DFT results

crystal & symmetry & system & functional & result \\
\hline
SnGe7 & Amm2 & As substituting for Ge (site 2 of 5), 14.3% As & r²SCAN & density of states within about 0.4 eV of the Fermi level 0.245 states/eV per atom \\
CdHgSeTe & P3m1 & - & Stillinger-Weber (force field) & bulk modulus 47 GPa \\
Ti6V3WSi6 & P312 & - & r²SCAN & density 5.684 g/cm³; mean distance to the nearest neighbour 2.525 Å; lattice constant a 7.334 Å; lattice constant c 4.969 Å; mean distance from V to its 8 nearest neighbours 2.539 Å; mean distance from W to its 8 nearest neighbours 2.571 Å \\
SnSi2 & P-3m1 & (11-20) surface, 4.1 Å film, hydrogen-capped & PBE & calculated band gap 1.99 eV \\